beryllium sulphide in P-3m1, keeping the BeSe lattice / HSE06+D3 / softest optical mode frequency at q = 0 (negative if unstable): 168.2 cm⁻¹
BaIrGe in P4/nmm, +1.5% biaxial strain in the (001) plane / PBEsol / softest optical mode frequency at q = 0 (negative if unstable): 73.21 cm⁻¹
AuCu6Si in P-6m2 / PET-MAD-S 1.6 (machine-learned potential) / softest optical mode frequency at q = 0 (negative if unstable): 70.99 cm⁻¹
ZrTiNi in P4/nmm, keeping the ZrTiPd lattice / PBEsol / softest optical mode frequency at q = 0 (negative if unstable): 54.59 cm⁻¹